Formula, Space group, Case, Theory, Result
BeTeO4, I-4, ISPIN = 1, r²SCAN, density 3.75 g/cm³; cohesive energy 4.38 eV/atom
GdAsO3, Pnma, -, HSE, calculated least direct gap 4.29 eV
Ag2As2O7, Fd-3m, -, r²SCAN, formation energy -0.82 eV/atom
MgPt2Sn3, P-4m2, (100) face, r²SCAN, surface energy 0.90 J/m2
LaMg2Ru, Cmcm, (023) surface, r²SCAN, work function 2.68 eV
TeSe, P1, (011) face, r2SCAN+rVV10, surface energy 0.27 J/m2
LaCuO3, Pm-3m, -, r2SCAN+U, shear modulus 111 GPa; Young's modulus 278 GPa
CaIrZn, Cmcm, (021) face, r²SCAN, work function 3.09 eV
AgAu2NbTe4, P-42m, -, HSE06 with spin-orbit coupling, excess of the least direct gap over the band gap by HSE06 with spin-orbit coupling 0.38 eV; narrowing of HSE06's band gap by spin-orbit coupling 0.09 eV
RuAsP, P2_1/c, (11-1) face, r²SCAN, surface energy 1.76 J/m2
Zr9Mo4O3, P6_3/mmc, (11-20) face, r²SCAN, surface energy 2.01 J/m2
CsMgBi, P63/mmc, -, G0W0 from r2SCAN (with r2SCAN's spin-orbit coupling added), calculated least direct gap by G0W0 with spin-orbit coupling 0.48 eV; calculated excess of the least direct gap over the band gap by G0W0 with spin-orbit coupling 0.00 eV